Simulation summary

crystal & space group & case & method & remark & result \\
\hline
Sn3Ge4 & P1 & As substituting for Sn (site 2 of 6), 1 in 12 & PBEsol & - & density of states within about 0.4 eV of the Fermi level 0.178 states/eV per atom \\
Pd2AgSb & - & (110) film, about 9 Å thick (on the ordered crystal's own axes), with Cu for the outermost Ag & HSE06 & - & computed band gap 0.00 eV \\
Pb3SSe2 & C2/c & neutral Se self-interstitial, 36-atom cell, from the pure elements & SevenNet-0 (machine-learned potential) & - & defect formation energy 1.16 eV \\
Ce3TiSb5 & P6_3/mcm & In incorporated on the Sb sublattice (8-fold site), 1 in 20 & v2-sregTM & - & density of states within about 0.4 eV of the Fermi level 1.140 states/eV per atom; spin polarisation near the Fermi level 56.82 %; net spin moment of the cell 9.96 μB; largest spin moment on one atom 0.804 μB \\
CaCl2 & - & (101)-oriented film, about 14 Å thick, with I for the outermost Cl & HSE06 & - & computed band gap 4.91 eV \\
SrNi2As2O8 & R-3 & - & GW (G₀W₀@r2SCAN) & - & computed widest gap near the Fermi level 4.394 eV; computed gap between filled and empty levels 4.394 eV \\
Zr6Co3RuSn6 & P-6 & - & PET-OMat-S (machine-learned potential) & - & energy of formation -0.46 eV/atom \\
YIrGe & Pnma & neutral missing Ir atom, 24-atom cell & PBEsol & - & density of states within about 0.4 eV of the Fermi level 0.492 states/eV per atom \\
(001) TiNb2Si6 surface & C222 & 13.1 Å film & r2SCAN+SOC & - & density of states within about 0.2 eV of the Fermi level 0.565 states/eV per atom \\
β-YF3-type GdF3 & - & - & HSEsol & - & largest spin moment on one atom 6.944 μB \\
TaNb2MoCo8 & Cm & neutral missing Co atom (site 3 of 4), 36-atom cell & HSE06 & doubtful: the cells may be in different spin or electronic states, so their differences needn't come from the stated change & net spin moment of the cell 53.79 μB; largest spin moment on one atom 2.258 μB \\
Rb2CrF5 & P4/mmm & - & WC & - & largest spin moment on one atom 2.681 μB \\
(100) MoCo3Ni4 surface & I4/mmm & 6.9 Å film & HISS & - & density of states within about 0.2 eV of the Fermi level 0.192 states/eV per atom; spin polarisation near the Fermi level 48.86 %; largest spin moment on one atom 2.310 μB \\
stannite Cu2CdSiTe4 & I-42m & Hg substituting for Cd, 1 in 4 & PBEsol & - & computed gap between filled and empty levels 0.197 eV \\
GeS2 & P4_2/nmc & Re incorporated on the Ge sublattice, 1 in 8 & mTASK & - & net spin moment of the cell 0.998 μB; largest spin moment on one atom 0.704 μB \\
TaW6Mo & Cmmm & - & rev-vdW-DF2 & - & density of states within about 0.4 eV of the Fermi level 0.421 states/eV per atom \\